Computed values

Within r²SCAN-D4/SMD//B3LYP-D4, the step SiF3(Si(SiH3)3) + H2O → SiF3(OH) + SiH(SiH3)3 in aqueous medium (1 mol dm⁻³ in pure water, undissociated forms, no explicit solvent) (remark: checked against only a few measurements) is found to have a ΔG_rxn at 25 °C of -104.4 kJ/mol.

gas-phase negative ion formation via e⁻ + MoOF3 → MoF3 + O⁻ was studied in ωB97M-V//ωB97X-D3(BJ) (remark: not checked against measurements), where its thermochemical threshold at 0 K equals 4.33 eV.

Within transition-state theory on r²SCAN+rVV10, the reaction SiH2Cl2(g) → SiH2Cl* + Cl* (dissociative adsorption) at two neighbouring top atoms (bare Si and bare Si) on hydrogen-passivated silicon (111) surface outside the reaction site (slab model with a 1.15 nm² lateral cell) (remark: this method missed its lab check on barriers) is found to have a log10 of the rate coefficient in s⁻¹ for crossing the barrier out of the adsorbed state at 800 °C of 11.2.

SiI3CH2CHCH2_ads → SiI2CH2CHCH2_ads + I_ads on silicon-terminated NiSi2(111) was studied in r²SCAN+rVV10//rev-vdW-DF2 (remark: not checked against measurements), where its ΔE_rxn (species adsorbed separately) equals -1.31 eV.

Within r²SCAN+rVV10, tetraisopropoxohafnium adsorbed on a full inhibitor layer of bis(dimethylamino)dimethylsilane (bound by SiMe2(NMe2)2 → SiC4H12N* + C2H6N*; 1.3 per nm²), less one molecule per cell, on bare W(110) (1.48 nm² cell) (remark: not checked against measurements) is found to have a molecular ΔE_ads (negative for binding) of -2.95 eV.

Within HISS, a missing O atom (VO) in α-quartz silicon dioxide (total magnetic moment 0 μB for q = +2 and 1 μB for q = +1) (remark: one charge is never the lowest (negative U); such values missed their lab check) is found to have a Franck–Condon relaxation energy in charge state +2 after a vertical transition from charge state +1 of 2.41 eV and a Franck–Condon relaxation energy in charge state +1 after a vertical transition from charge state +2 of 3.07 eV.

Within HSE06 hybrid DFT, an erbium substitutional on boron in hexagonal boron nitride is found to have a minimum Er–N interatomic distance in charge state +1 of 2.07 Å, a distance of the Er atom from the lattice site, charge +1 of 1.25 Å, a minimum Er–N interatomic distance in charge state 0 of 2.06 Å, a distance of the Er atom from the lattice site, charge 0 of 1.07 Å, a minimum Er–N interatomic distance in charge state -1 of 2.09 Å and a distance of the Er atom from the lattice site, charge -1 of 1.08 Å.

the gas-phase dissociative electron attachment e⁻ + AlH(OSiMe3) → AlH⁻ + OSiMe3 was studied in CCSD(T)//ωB97X-D3(BJ) (remark: not checked against measurements), where its thermochemical threshold at 0 K equals 4.13 eV.

B on Si's site next to P on Si's site in beta-Si3N4 (P63/m) (charge +1, spin 1/2, about C1 symmetry, nucleus: Si with 4 N at 1.72 to 1.82 Å, 1.82 Å from the atom with the most spin) was studied in r²SCAN on HSE06 geometries (remark: the isotropic part lacks core polarization), where its ²⁹Si isotropic hyperfine coupling constant equals 25.3 MHz and its axial spin-dipolar term b of the ²⁹Si A-tensor (A∥ = a_iso + 2b) equals 0.33 MHz.

The reaction AsH3(g) → AsH2* + H* (dissociative adsorption; AsH2 goes to the Ge adatom and H to the Ge rest atom) at an adatom and the nearest rest atom (bare Ge and bare Ge) on clean Ge(111)-2×2 with adatoms (1.66 nm² cell) was studied in HSE06-D3(BJ)//r²SCAN+rVV10 (remark: not checked against measurements), where its reactant adsorption energy (negative if bound) equals -0.41 eV and its reaction energy relative to the separated reactants equals -1.27 eV.

Hf0.5Zr0.5O2, tetragonal, S.G. P42/nmc, 6.25% of cation sites occupied by Ti (Hf15Zr15Ti2O64 SQS supercell, one configuration, matched to the polar phase's (001) plane at -1% biaxial strain, own lowest-energy orientation) was studied in r²SCAN+rVV10, where its Born effective charge Z* of Ti (average) equals 5.19 e, its Born effective charge Z* of Hf (average) equals 5.33 e, its Born effective charge Z* of Zr (average) equals 5.41 e and its Born effective charge Z* of O (average) equals -2.68 e.

Within HSE06 (partly with r²SCAN force constants) + T-matrix and Boltzmann transport, a substitutional Y impurity at the Ga site (YGa) in wurtzite gallium(III) nitride (P6_3mc) (neutral charge state, isotropic average) (remark: the same calculation in r2SCAN missed its lab check; from a small supercell, whose images affect the defect strongly) is found to have a number density of defects degrading the 300 K lattice thermal conductivity by 10% of 7.1e+18 cm⁻³ and a number density of defects degrading the 300 K lattice thermal conductivity by 50% of 1.2e+20 cm⁻³.

A substitutional W impurity at the Ga site (WGa) in indium gallium zinc oxide (R3m) was studied in HSE06 hybrid DFT, where its zero-phonon energy for hole capture at a centre of charge +2 equals 2.09 eV, its reorganization energy for hole capture by the q = +2 defect equals 1.00 eV, its mean energy of the phonons coupled to hole capture by a centre of charge +2 equals 83 meV, its lower bound on the Huang–Rhys factor S for hole capture in charge state +2 equals 12.0, its classical hole capture barrier from the configuration coordinate diagram (initial charge +2) equals 0.30 eV and its free-to-bound emission peak (radiative hole capture, initial q = +2) equals 1.09 eV.

gaseous Ti(NEtMe)3 (name: tris(ethylmethylamido)titanium) was studied in binary-encounter-Bethe (BEB) theory on Hartree-Fock orbitals with an ωB97M-V threshold (remark: not checked against measurements; Hartree-Fock's electronic state may differ from DFT's), where its ⟨σ_ion v⟩ for Maxwellian electrons at kT_e = 2 eV equals 1.5e-15 m³/s, its ⟨σ_ion v⟩ for Maxwellian electrons at kT_e = 3 eV equals 8.6e-15 m³/s, its ⟨σ_ion v⟩ for Maxwellian electrons at kT_e = 5 eV equals 4.7e-14 m³/s and its ⟨σ_ion v⟩ for Maxwellian electrons at kT_e = 10 eV equals 2.4e-13 m³/s.

Within LAK on r²SCAN geometries, an In atom (bonded to 5 O at 2.05 to 2.36 Å) in amorphous In-Ga-Zn oxide (In:Ga:Zn = 2:3:1) (defect-free, quenched sample 1) (remark: such values missed their lab check, which had only other elements; a learned potential made the glass) is found to have a C_Q(¹¹⁵In) of -254 MHz.

Within HSE06 hybrid DFT, an interstitial F atom (F_i) in GeAsSe (Pnna) (remark: a lower state may be missing; this method missed its lab check) is found to have a (+/-) level relative to the valence band maximum of 1.18 eV and a (+/-) level's depth below the conduction band minimum of 1.13 eV.

Within RPBE//r²SCAN+rVV10, the reaction S(g) → S(surface) on initially clean Cu(110) after adsorption of 2.8 S atoms per nm² (periodic surface cell, 0.72 nm² in area) (remark: r2SCAN+rVV10 missed its lab check) is found to have a mean reaction energy between zero coverage and this coverage of -4.31 eV.

the gas-phase reaction e + MoCl4(NH2) → NH2⁺ + MoCl4 + 2e was studied in r²SCAN-D4//ωB97X-D3(BJ) (remark: not checked against measurements), where its thermochemical threshold at 0 K equals 13.29 eV.

a shorted capacitor of polar (Pca21) HfO2 (001) between VO2-ended SrVO3(001) electrodes (8 cation planes thick, cubic perovskite SrVO3 strained to fit the film, abrupt single-domain model, polarization counted from cubic fluorite) was studied in r²SCAN+rVV10 (remark: not checked against measurements), where its mean bulk cation–anion polar displacement along the out-of-plane direction equals 0.29 Å.

Within DFT (PBEsol), TbScO3 (Pnma) is found to have a static εr (at 0 K) of 26.0.

the elementary step RuCl2(CO)2* → RuCl2(CO)* + CO* on Ru(0001) at an N precoverage of 5.9 nm⁻² (slab area 1.02 × 10⁻¹⁴ cm² per cell) was studied in rev-vdW-DF2 (remark: the barrier may be too high, as the path starts above the reactants' lowest state; the saddle has no imaginary mode on a rigid slab), where its Ru-C separation at the saddle point for the dissociating bond equals 2.40 Å, its net Bader charge on the adsorbate in the activated complex equals -0.41 e and its zero-point energy correction to the forward activation energy equals -0.05 eV.

Within r2SCAN meta-GGA, an unsupported nanowire of diameter 0.62 nm with its axis along [110], made of cobalt disilicide (Fm-3m) (longitudinal transport at 300 K, one 9-atom Co3Si6 unit per period) (remark: not checked against measurements; magnetic here, unlike the bulk, perhaps spuriously; functionals differ widely on its moments; another spin state competes; the k-mesh may miscount a channel) is found to have a G_ball of 3.07 G₀, an area-normalized ballistic conductance of 0.793 ×10¹⁵ S/m², a (G_bal/A)/(G_bal/A)_bulk of 0.993, a σ/σ_bulk (same constant τ) of 0.701 and a majority-spin fraction of the ballistic conductance of 68 %.

Within r2SCAN meta-GGA, a substitutional C impurity at the O site paired with a substitutional C impurity at the O site (CO–CO) in α-aluminum oxide (charge +2, C1 symmetry, local vibrational mode: the only one, mainly a stretch of C-C) (remark: its lab check passed, but had no case like this) is found to have a wave number within the harmonic approximation of 1858 cm^-1 and a harmonic wavenumber for ¹²C → ¹³C isotopic substitution at both C sites of the defect of 1785 cm^-1.

A random atom in amorphous ternary oxide containing indium and zinc in a mole ratio of 1 to 5 (defect-free) was studied in LAK ΔSCF on r²SCAN geometries (remark: not checked against measurements; a learned potential made the glass), where its Zn 2p core-level shift (CLS) from the mean Zn 2p BE of the defect-free film, minimum across 4 sites equals -0.22 eV, its Zn 2p core-level binding energy shift relative to the Zn average in the defect-free film (maximum over 4 sites) equals 0.27 eV and its site-to-site variation (1σ) in the Zn 2p core-level shift across 4 sites equals 0.21 eV.

the palladium–bismuth neutral-atom pair in isolation (in the lowest electronic state located) was studied in scalar-relativistic r²SCAN, where its E_HOMO at R = 0.9 Å equals -5.13 eV, its E_HOMO at R = 1 Å equals -6.25 eV, its E_HOMO at R = 1.1 Å equals -5.85 eV, its E_HOMO at R = 1.2 Å equals -4.80 eV, its E_HOMO at R = 1.3 Å equals -4.68 eV and its E_HOMO at R = 1.4 Å equals -5.04 eV.

Within r²SCAN-D4//PBE0-D3(BJ), the gas-phase reaction GaH3(PMe3) → GaH3 + PMe3 (remark: this method missed its lab check) is found to have a DH_298 (bond dissociation enthalpy) of 110.1 kJ/mol.

Within HSE06 hybrid DFT, Si on Zr's site in monoclinic ZrO2 (P21/c) (charge -1, spin 1/2, about C1 symmetry, nucleus: O with 3 Zr at 2.06 to 2.17 Å, 2.82 Å from the atom with the most spin) is found to have a net p-electron spin within the atom's projector augmented-wave sphere of 0.009 electrons.

The reaction Ga(C2H5)* + 2 F* → Ga vacancy + GaF2(C2H5)(g) at a top Ga atom (originally bonded to 5 F) on GaF3(01-12), fivefold site (periodic surface cell, 2.01 nm² in area) was studied in rev-vdW-DF2//r²SCAN+rVV10 (remark: not checked against measurements; a state may be metastable), where its energy change on desorption of the etch product equals 2.94 eV.

vanadium on W's site in free-standing monolayer WS2 (2H) under 2% biaxial compression was studied in rev-vdW-DF2, where its thermodynamically stable charge state with the Fermi level at mid-gap equals -1 e.

An O atom (bonded to 2 In and 1 Ga; 3.29 Å from the defect) at an O vacancy holding one H (charge -1; as H on metal; the missing O was bonded to 2 In, 1 Ga and 1 Zn; nearest metals Zn at 1.9 Å, In at 2.0 Å, In at 2.5 Å, Ga at 2.6 Å and Zn at 3.2 Å) in amorphous In-Ga-Zn oxide (In:Ga:Zn = 2:1:2) was studied in r2SCAN meta-GGA (remark: not checked against measurements; a learned potential made the glass; metals trap two of the electrons, and in HSE06 such forms are almost never as stable as charge +1; without the cell's charged background, about 0.2 eV higher per unit of positive charge; with the core hole its sign may differ), where its O 1s XPS binding energy shift (initial-state approximation) referenced to the mean of all O sites in the defect-free film equals -0.48 eV and its initial-state oxygen 1s core-electron binding energy minus that of the same atom without the defect equals -0.03 eV.

Within PBEsol + a wind-force scattering model, the jump of one host Al atom into a neighboring Al vacancy in Pd2Al3 (P-3m1) (3.05 Å jump with fractional vector 0.33, 0.67, -0.35, from the 1a Al site to the 2d Al site) (remark: the same calculation in r2SCAN missed its lab check; its sign is often wrong in transition metals) is found to have a K (= Z*w·ρ, j ∥ jump direction, negative along the electron flow) of -80 micro-ohm cm.

Within harmonic transition-state theory on RPBE//rev-vdW-DF2, breakdown of CH2CCHCCH2 already adsorbed on Al/Sc-terminated Al3Sc(111) into CH2CCH* and CH2C* is found to have a base-10 logarithm of the forward reaction rate constant in s⁻¹ at 200 °C of 1.8, a base-10 logarithm of the forward reaction rate constant in s⁻¹ at 300 °C of 3.9, a base-10 logarithm of the forward reaction rate constant in s⁻¹ at 400 °C of 5.3 and a log10 of the site-normalized backward rate constant in s⁻¹ at unit coverages, 300 °C of 4.4.